DFT results

When tetragonal LaCu₄ in I4/mmm is calculated with r2SCAN meta-GGA, the average net Bader charge per La atom is 1.54 e and the average net Bader charge per Cu atom is -0.38 e. We ran r²SCAN+rVV10 on orthorhombic MgSn₂Te₃ in Fddd and found that its average net Bader charge per Mg atom is 1.62 e, its average net Bader charge per Sn atom is 0.72 e and its average net Bader charge per Te atom is -1.02 e.